DFT results

## bare TiSi$_{2}$ (001) substrate (C54 phase), surface Ti atom (bonded to 7 Si, and to Cl and Al of the adsorbate; 0.1 Å above the adsorbate-free surface's top heavy atom) beside reacted AlCl3 (inserted into a surface bond), coverage 0.64 per nm²
RPBE ΔSCF on r²SCAN+rVV10 geometries results
remark: its lab check passed, but had no case like this; the thin slab distorts; the surface is metastable, as it has a lower form; its calibration, in a metal, may not carry over; other products may be lower
binding energy of the Ti 2p3/2 photoemission line (zero at the Fermi level, calibrated using one measured line): 453.97 eV

## clean (100) surface of TiN, surface Ti atom (bonded to 5 N, and to O of the adsorbate; 0.1 Å below the adsorbate-free surface's top heavy atom) beside intact adsorbed H2O, coverage 0.86 per nm²
PBEsol ΔSCF on r²SCAN+rVV10 geometries results
remark: its lab check passed, but had no case like this; its calibration, in a metal, may not carry over
binding energy of the Ti 2p3/2 photoemission line (zero at the Fermi level, calibrated using one measured line): 454.87 eV